{"formula": "platinum cobaltate", "sg": "R-3m", "case": "r²SCAN geometry", "xc": "r2SCAN + spin-orbit coupling + Boltzmann transport with a constant mean free path", "remark": "not checked against measurements", "transverse orbital magnetoresistance Δρ/ρ at Bλ = 100 T nm (averaged over three axes) [%]": 0.23, "transverse orbital magnetoresistance Δρ/ρ at Bλ = 1000 T nm (averaged over three axes) [%]": 14, "relative resistivity change from orbital motion in a longitudinal magnetic field, averaged over three axes at Bℓ = 100 T nm [%]": 0.055, "relative resistivity change from orbital motion in a longitudinal magnetic field, averaged over three axes at Bℓ = 1000 T nm [%]": 1.0}
{"formula": "WCl6 on clean monoclinic ZrO2(-111)", "case": "coverage 0.75 per nm², reacted: split into WCl5 (on O and Zr) and Cl (on Zr), 1 W-Cl bond opened", "xc": "RPBE-D3//r2SCAN+rVV10", "remark": "not checked against measurements; other products may be lower", "adsorption energy of the reacted state relative to the gas-phase molecule (negative if exothermic) [eV]": -2.77}